{"compound": "AsRh2Sn", "space_group": "Pmn21", "system": "(120) surface", "method": "r2SCAN+rVV10", "vacuum work function [eV]": 4.90}
{"compound": "MoRu3", "space_group": "P-6m2", "method": "DFT (r2SCAN)", "modulus of elasticity in shear [GPa]": 151, "tensile modulus [GPa]": 390}
{"compound": "GeS", "space_group": "P63mc", "method": "HSE06+D3", "magnetic moment [Bohr magnetons per atom]": 0.00}
{"compound": "Ni5Sc", "space_group": "F-43m", "method": "r2SCAN, from the Fermi surface", "average Drude plasma frequency [eV]": 3.24}